| Compound | Space group | System | Method | Lowest zone-center optical phonon frequency (negative if imaginary) [1/cm] |
|---|---|---|---|---|
| MoAs₂ | C2/m | under +2.25% shear between [001] and [010] | PET-MAD-S 1.6 (machine-learned potential) | 139.4 |